Pca2_1 HfO$_{2}$:(Al,Gd) with 3.12% Al and 3.12% Gd on the cation sublattice and 1.56% charge-compensating V_O on the O sublattice (stress-free, one quasi-random Hf30AlGdO63 cell, uniform polarization reversal with the polar and spacer layers swapping roles) was studied in HSE06 on r2SCAN+rVV10 geometries (remark: not checked against measurements; may be too low, as this method's own top may lie elsewhere; another path to the same state is lower), where its polarization switching barrier equals 42.5 meV per formula unit.
the gas-phase reaction BMe2(SiH3) → BMe2 + SiH3 was studied in a collision-limit estimate on ωB97M(2)//PBE0-D3(BJ) (remark: not checked against measurements), where its log10 of the upper limit to the high-pressure-limit rate constant (s⁻¹) at 200 °C equals -21.0, its log10 of the upper limit to the high-pressure-limit rate constant (s⁻¹) at 300 °C equals -14.2 and its log10 of the upper limit to the high-pressure-limit rate constant (s⁻¹) at 400 °C equals -9.5.
Within scalar-relativistic MP2, an isolated neutral Cs–Re atom pair (lowest electronic state found, relative to the separate atoms) (remark: not checked against measurements) is found to have a pair potential V(r) at r = 0.5 Å of 4338.7 eV, a pair potential V(r) at r = 0.6 Å of 2409.1 eV, a pair potential V(r) at r = 0.7 Å of 1392.8 eV, a pair potential V(r) at r = 0.8 Å of 829.3 eV, a pair potential V(r) at r = 0.9 Å of 516.3 eV and a pair potential V(r) at r = 1 Å of 330.0 eV.
one Ca atom on free-standing monolayer 1H-MoS2 with a vacancy of one Mo and three of its S neighbours (cut from the upper face) was studied in RPBE on r2SCAN+rVV10 geometries (remark: the same calculation in r2SCAN+rVV10 missed its lab check), where its binding strength at the deepest site, measured from the isolated atom (positive if bound) equals 3.35 eV, its transition-state energy relative to the isolated atom, for passage through the sheet equals -2.08 eV, its energy relative to an adatom on the pristine sheet at its deepest site equals -2.60 eV and its ΔE$_{TS}$ for passing through the sheet (ref. adatom on pristine sheet) equals -1.33 eV.
Within r2SCAN+rVV10, a substrate-free HfO$_{2}$ film with a thickness of 6 cation layers, cut parallel to the (001) plane of the polar Pca21 crystal (polar axis c, with 2 HF taken up on each face per 26 Å² cell, faces named by its polarization as cut) (remark: not checked against measurements; the film left that phase as it relaxed, and what it became depends on the search) is found to have an average metal–fluorine bond distance for F bonded to 2 cations at the positively poled surface of 2.14 Å, a mean Bader charge of 2-coordinate fluorine at the positively polarised face of -0.77 e, an average metal–oxygen bond distance for O bonded to 3 cations at the positively poled surface of 2.06 Å, a mean Bader charge of 3-coordinate oxygen at the positively polarised face of -1.29 e, a ⟨d(M–OH)⟩ for μ_2-OH on the P+ face of 2.14 Å and a ⟨q$_{Bader}$⟩ for OH coordinated by 2 cations on the positive polar face of -0.66 e.
Within r2SCAN-D4//ωB97X-D3(BJ), the reaction OsS$_{3}$(g) + e⁻ → OsS$_{2}$⁺(g) + S(g) + 2e⁻ (remark: not checked against measurements) is found to have a thermochemical threshold at 0 K of 13.67 eV.
Within B2GP-PLYP-D3(BJ)//ωB97X-D3(BJ), the gas-phase ion-pair formation e⁻ + InMe2(CH2SiMe3) → InMe(CH2SiMe3)⁺ + CH3⁻ + e⁻ (remark: not checked against measurements) is found to have a thermochemical threshold at 0 K of 8.25 eV.
Within harmonic transition-state theory on RPBE//rev-vdW-DF2, the reaction Rh(acac)3* → Rh(acac)2* + acac* on Rh(111) precovered with 10.2 Si per nm² (1.57 nm² cell, acac: acetylacetonate) (remark: the saddle is mainly another motion than the bond's breaking; may be too fast, as any rise to the separated fragments isn't counted) is found to have a log10 of the reactive sticking probability at 300 °C of -14.1.
AlN in P6$_{3}$mc, hexagonal (wurtzite structure, under a constant hydrostatic pressure of 8 GPa, in tension along [0001], other stresses relaxed, stress and strain counted from the hydrostatic state) was studied in r²SCAN, where its enthalpy change ΔH at a tensile strain of 1% equals 1.1 meV atom⁻¹, its enthalpy change ΔH at a tensile strain of 2.5% equals 7.0 meV atom⁻¹, its enthalpy change ΔH at a tensile strain of 5% equals 28.8 meV atom⁻¹, its enthalpy change ΔH at a tensile strain of 7.5% equals 65.4 meV atom⁻¹, its enthalpy change ΔH at a tensile strain of 10% equals 115.9 meV atom⁻¹ and its enthalpy change ΔH at a tensile strain of 12.5% equals 178.7 meV atom⁻¹.
The reaction Sc-O + H2O → Sc-OH + H-O of one molecule with one Sc-O bond in Sc$_{2}$O$_{3}$ with an amorphous structure (at one 2.11 Å bond picked for a low transition state and for a low product, with the attacked Sc bonded to 6 O, and the leaving O to 4 Sc at angles of 101°, 104° and 113° to the bond) was studied in PBE0-D3(BJ) on r2SCAN+rVV10 geometries (remark: the same calculation in r2SCAN+rVV10 missed its lab check on reaction energies; a learned potential made the glass; other bonds change too; the search is unsure in glasses with a metal; the attacked bond doesn't fully break), where its ΔE$_{rxn}$ (vs. free molecule + empty glass, negative = favourable) equals -0.93 eV.
Within HSE, La$_{2}$Te$_{5}$ in Cmcm, orthorhombic (r2SCAN structure, axes a < c < b) (remark: without dispersion, so weakly bound layers or chains may lie too far apart) is found to have a (ρ₀λ)_a, constant mean free path of 16.5 ×10⁻¹⁶ Ω m², a ρ₀λ product along b (constant mean free path approximation) of 158000 ×10⁻¹⁶ Ω m², a ρλ along the c axis at constant λ of 16.5 ×10⁻¹⁶ Ω m² and a ρ×λ figure of merit (constant mean free path, from the isotropic average of the conductivity tensor) of 24.8 ×10⁻¹⁶ Ω m².
Within rev-vdW-DF2, a 5-layer stack of GaS in AbbA BccB AbbA BccB AbbA stacking (sites lettered from the bottom, anions in capitals) (remark: not checked against measurements) is found to have a separation of the closest atomic planes of layers 1 and 2 (numbered bottom to top) of 3.127 Å, a separation of the closest atomic planes of layers 2 and 3 (numbered bottom to top) of 3.130 Å, a separation of the closest atomic planes of layers 3 and 4 (numbered bottom to top) of 3.130 Å and a separation of the closest atomic planes of layers 4 and 5 (numbered bottom to top) of 3.127 Å.
Within PBEsol on rescaled r2SCAN geometries, an extra O atom in amorphous WN (mean over cells, without zero-point energy) (remark: not checked against measurements; the glass itself settled at a site, which makes this unsure; one hop may have a higher saddle; an unconverged hop may be higher; leaves out a cell with no converged saddle; for H in metallic glasses such barriers are mostly above the measured ones; a learned potential made the glass) is found to have an energy barrier to diffusion E$_{diff}$ of 1.83 eV.
Within r2SCAN-D4//ωB97X-D3(BJ), the gas-phase dissociation SeO2Br2 → SeOBr2 + O (remark: not checked against measurements) is found to have a BDE(0 K) of 2.35 eV.
The reaction Ga(HCOO)2* + F* + HCOOH(g) → Ga(HCOO)3* + HF(g) at a top Ga atom (originally bonded to 3 F and 2 O) on fluorinated β-Ga$_{2}$O$_{3}$(010) with 11.6 F/nm² (1.37 nm² cell) was studied in RPBE//r2SCAN+rVV10 (remark: not checked against measurements; a state may be metastable; the surface is metastable, as it has a lower form), where its energy change on ligand uptake equals 0.60 eV.
Within r2SCAN on r2SCAN+rVV10 geometries, a surface Ga atom (bonded to 3 N, and to O of the adsorbate; 0.1 Å above the adsorbate-free surface's top heavy atom) beside reacted MeOH (split into CH3O (on Ga) and H (on N)) on clean GaN(10$\bar{1}$0) slab (coverage 1.01 per nm²) (remark: other products may be lower) is found to have a Bader atomic charge q(Ga) in the electronic ground state of 1.71 e and a Ga Bader charge (core-hole state, incl. hole charge) of 2.05 e.
Within transition-state theory on r2SCAN+rVV10, the reaction O-Hf(NEtMe)3* + H2O → O-Hf(NEtMe)2(OH)* + HNEtMe (co-reactant's ligand exchange; following O-H* + Hf(NEtMe)4 → O-Hf(NEtMe)3* + HNEtMe; the grafted Hf is bonded to one O and two OH of the surface) on hydroxylated α-Al$_{2}$O$_{3}$(0001) with 15.3 bridging OH/nm² (1.37 nm² cell) (remark: this method missed its lab check on barriers) is found to have a log10 k (s⁻¹) for barrier crossing from the adsorbed state, 300 °C of 6.3 and a log10 k (s⁻¹) for barrier crossing from the adsorbed state, 400 °C of 7.3.
Within HSE06 on r2SCAN+rVV10 geometries, a substrate-free Hf$_{0.5}$Zr$_{0.5}$O$_{2}$ film with a thickness of 4 cation layers, cut parallel to the (001) plane of the polar Pca21 crystal (polar axis c, Hf and Zr in alternate planes, with 2 H2O taken up on each face per 26 Å² cell, faces named by its polarization as cut) (remark: not checked against measurements; the film left that phase as it relaxed, and what it became depends on the search) is found to have a slab energy in excess of the bulk crystal and free H$_{2}$O at 0 K, divided by the total area of both surfaces of -0.127 J/m2 and an excess energy over the bulk monoclinic (P21/c) polymorph and free H$_{2}$O molecules at 0 K of 14.9 meV per cation.
Within RPBE//r2SCAN+rVV10, the reaction Si-H* + HfCp(NMe2)3 → Si-Hf(C5H5)(NMe2)2* + HNMe2 (ligand exchange on a hydrogen-ended surface) on Si(100)-(2×1), with one H on each dimer atom (1.18 nm² cell) (remark: not checked against measurements) is found to have a precursor-state adsorption energy before reaction (negative = bound) of 0.52 eV, an energy of the separated products relative to the separated reactants of 0.79 eV, a reaction energy at the most stable site found, from separated reactants to separated products of 0.70 eV, a reaction energy from separated reactants to adsorbed products, before desorption of 1.46 eV and a desorption energy of the gaseous product of -0.67 eV.
Within B2GP-PLYP-D3(BJ)//ωB97X-D3(BJ), the gas-phase dissociative ionization e⁻ + YI2(OH) → YI(OH) + I⁺ + 2 e⁻ (remark: not checked against measurements; includes a large, rough spin-orbit shift) is found to have a thermochemical threshold at 0 K of 14.18 eV.
Within ωB97X-D3(BJ), the gas-phase oxidative addition Rh(EtCp)(CO) + Si2H6 → Rh(EtCp)(SiH3)2(CO) is found to have a Rh Hirshfeld charge (first reactant) of 0.21 e, a d(Si–Si) of the reacting bond in the second reactant of 2.33 Å, a Si–Si Mayer BO (reacting bond of reactant 2) of 0.95 and a Hirshfeld partial charge on Si at the reaction site of the second reactant of 0.2 e.
Within RPBE-D3//r2SCAN+rVV10, MoO2Cl2 adsorbed on fluorinated anatase TiO2(101), with 5.2 terminal F and 5.2 bridging F per nm² (coverage 0.86 per nm², intact) (remark: not checked against measurements; at best metastable, as a reacted form is lower in r2SCAN+rVV10) is found to have an adsorption energy (negative if bound) of -0.43 eV.
CN on Se's site in free-standing monolayer 2H-MoSe2 was studied in HSE (remark: such values missed their lab check), where its (+1/0) CTL above the VBM equals 0.90 eV, its (+1/0) CTL below the CBM equals 1.07 eV, its position of the +1/0 defect transition level relative to E$_{vac}$ equals -4.82 eV, its (0/−1) CTL above the VBM equals 1.64 eV, its (0/−1) CTL below the CBM equals 0.33 eV and its position of the 0/-1 defect transition level relative to E$_{vac}$ equals -4.08 eV.
Within PBE0-D3(BJ)//ωB97X-D3(BJ), the gas-phase DEA pathway from TaCl$_{2}$(NH$_{2}$) to the fragment anion NH$_{2}$⁻ and its neutral counterpart TaCl$_{2}$ (remark: not checked against measurements; a ground state's spin is unsure) is found to have a thermochemical threshold at 0 K of 3.79 eV.